Simulation summary

| Formula | Symmetry | Method | La 5d PDOS at EF (states/eV/La atom) | La 4f PDOS at EF (states/eV/La atom) | Zn 3d PDOS at EF (states/eV/Zn atom) | Ga 4s PDOS at EF (states/eV/Ga atom) | Ga 4p PDOS at EF (states/eV/Ga atom) |
|---|---|---|---|---|---|---|---|
| La2ZnGa | P4/mmm | r2SCAN meta-GGA | 1.40 | 0.16 | 0.019 | 0.036 | 0.93 |